Calculated properties

DFT (r2SCAN) predicts that SrAl2Si2 [P63/mmc] has an ε2 at 0.5 eV excluding the intraband (Drude) term of 0.20, an ε2 at 0.75 eV excluding the intraband (Drude) term of 0.45, an ε2 at 1 eV excluding the intraband (Drude) term of 1.2, an ε2 at 1.25 eV excluding the intraband (Drude) term of 8.0, an ε2 at 1.5 eV excluding the intraband (Drude) term of 8.7 and an ε2 at 2 eV excluding the intraband (Drude) term of 7.8. DFT (r2SCAN) gives triclinic K₂Se₂O₅ [P1, no. 1] an effective mass of electrons at an angle of 5° to the crystallographic a axis of 1.1 m_0, an electron effective mass at 7° from the b axis of 7.1 m_0 and an electron effective mass in a direction tilted 5 degrees from the perpendicular to the ab plane of 32 m_0. DFT (r2SCAN) gives hexagonal W₉CoAl₃C₃ [P6₃/mmc, no. 194] a density of states at the Fermi energy of 0.44 per eV per atom. r²SCAN+rVV10 predicts that orthorhombic LiNb₆Cl₁₉ [Pmma, no. 51] has an average Bader volume per Li atom of 3.4 Å^3, an average Bader volume per Nb atom of 12.7 Å^3 and an average Bader volume per Cl atom of 26.8 Å^3. DFT (r2SCAN) gives tetragonal Ti₄Ir₅Zn [P4/mmm, no. 123] a Ti 3d orbital occupancy per atom of 2.8, a titanium 3d band centre (filled states only, Fermi level at zero) of -3.11 eV, an Ir 5d orbital occupancy per atom of 8.0, an iridium 5d band centre (filled states only, Fermi level at zero) of -3.63 eV, a Zn 3d orbital occupancy per atom of 10 and a zinc 3d band centre (filled states only, Fermi level at zero) of -7.46 eV. DFT (r2SCAN) predicts that Sr2ZnRhO6 [I4/m] has a computed minimum vertical gap between the valence and conduction bands of 0.57 eV. r²SCAN+rVV10 predicts that Ag2ZnP2S6 [C2/c] has a nearest-neighbour bond length d(P–S) of 2.01 Å, a nearest-neighbour bond length d(Zn–S) of 2.39 Å and a nearest-neighbour bond length d(Ag–S) of 2.47 Å. r²SCAN+rVV10 predicts that monoclinic Ta₂NiSe₄S₂ [C2/m, no. 12] has a cell volume per atom of 20.7 Å3/atom. DFT (r2SCAN) gives orthorhombic La₂NCl₃ [Ibam, no. 72] a first-order pressure coefficient of the electronic gap of -97.0 meV/GPa, a computed bandgap volume deformation potential αV of 4.43 eV, a computed logarithmic volume derivative of the minimum direct bandgap of 4.43 eV and a bulk modulus under hydrostatic loading of 45.6 GPa. DFT (r2SCAN) gives orthorhombic Lu₃Ru [Pnma, no. 62] a mean Bader charge on lutetium atoms of 0.97 e and a mean Bader charge on ruthenium atoms of -2.91 e. DFT (r2SCAN) gives tetragonal U₃Si₂C₂ [I4/mmm, no. 139] a maximum ρλ over the transport axes of 57.3 ×10⁻¹⁶ Ω m² and a spin polarisation of the current of -28 %. r²SCAN+rVV10 predicts that rhombohedral Co₃AuSb₁₂ [R3̄, no. 148] has a maximum ρλ over the transport axes of 33.4 ×10⁻¹⁶ Ω m² and a spin polarisation of the current of 48 %. r²SCAN+U gives FePaMoO6 [P-31c] a density of states effective mass for electrons of 0.74 m_0, an effective conduction band density of states (300 K) of 1.6e+19 cm^-3, a CB1–CB2 separation within the CBM spin channel of 0.32 eV, a separation between Ec↑ and Ec↓ of 1.13 eV, a hole effective mass of 1.6 m_0 and an effective hole mass for density of states calculations of 1.7 m_0. r²SCAN+rVV10 shifted to the HSE06 gap gives monoclinic ReH₂Cl₆ [C2/c, no. 15] a refractive index at 589 nm in a direction 23° from the a axis of 1.91, a refractive index n at 10° from [010] (λ = 589 nm) of 1.97 and a principal index of refraction at λ = 589 nm with vibration direction 18° from c of 2.06. r²SCAN+rVV10 gives monoclinic Cs₂Au₂UTe₄ [C2/m, no. 12] a formation energy of -0.88 eV/atom. r²SCAN+rVV10 predicts that tetragonal LaAgSb₂ [P4/nmm, no. 129] has a formation energy of -0.86 eV/atom. r²SCAN+U gives orthorhombic UW₃O₁₁ [Pmma, no. 51] a free-carrier plasma frequency of 2.70 eV, a root-mean-square Fermi velocity of 7.20 ×10⁵ m/s, a ρ0 × λ of 48.7 ×10⁻¹⁶ Ω m², a minimum unscreened plasma frequency of 0.08 eV, a maximum plasma frequency of 3.49 eV and a resistivity scaling figure of merit ρλ for the best axis of 31.2 ×10⁻¹⁶ Ω m². DFT (r2SCAN) gives trigonal Sr₆NiPt [P3̄1c, no. 163] a Sr 4d partial density of states at the Fermi level per eV per Sr atom of 0.57, a Ni 3d partial density of states at the Fermi level per eV per Ni atom of 0.16 and a Pt 5d partial density of states at the Fermi level per eV per Pt atom of 0.061. DFT (r2SCAN) gives cubic Rh₃BiH [Pm3̄m, no. 221] a CIELAB lightness L* of 88, a color coordinate a* of -3, a b* coordinate in CIELAB colour space of 4 and a chroma C* of 5. r²SCAN+rVV10 gives monoclinic C₄H₆O₄Zn [P2₁/c, no. 14] an elastic stiffness constant C44 of 2.4 GPa, an elastic stiffness constant C55 of 6.8 GPa, an elastic stiffness constant C66 of 10.1 GPa, an elastic stiffness constant C15 of -4.9 GPa, an elastic stiffness constant C25 of -0.9 GPa and an elastic stiffness constant C35 of -2.7 GPa. DFT (r2SCAN) gives orthorhombic Y₃SeO₇ [C222₁, no. 20] an EFG Vzz (Se) of 10.3 ×10²¹ V/m² and an EFG asymmetry parameter η at the Se site of 0.32. DFT (r2SCAN) predicts that orthorhombic ScHfAg [Cmcm, no. 63] has a Fermi-level DOS including spin-orbit effects of 0.81 per eV per atom. r²SCAN+rVV10 gives hexagonal InNbTe₂ [P6̄m2, no. 187] an optical absorption per unit volume of a small spherical particle in water between 400 and 700 nm of 14 μm²/μm³ and an optical absorption per unit volume of a small spherical particle in water between 700 and 1350 nm of 7.5 μm²/μm³. DFT (r2SCAN) gives La2Pd2Cu15 [R-3m] a La 5d orbital occupancy per atom of 2.4, a lanthanum 5d band centre (filled states only, Fermi level at zero) of -3.02 eV, a La 4f orbital occupancy per atom of 0.2, a lanthanum 4f band centre (filled states only, Fermi level at zero) of -2.38 eV, a Pd 4d orbital occupancy per atom of 9.4 and a palladium 4d band centre (filled states only, Fermi level at zero) of -3.20 eV.